[r2SCAN ΔSCF on r2SCAN+rVV10 geometries] hydroxylated wurtzite ZnO(0001), with 5.6 bridging OH per nm², surface Zn atom (bonded to 3 O, and to S of the adsorbate; 1.3 Å below the adsorbate-free surface's top heavy atom) beside intact adsorbed EtSH, coverage 0.92 per nm² (remark: its lab check passed, but had no case like this; the slab has an unscreened polarization field; at best metastable, as a reacted form is lower; a bond of the surface opens): final-state term of ΔE_B(Zn 2p3/2) relative to the substrate peak = -0.07 eV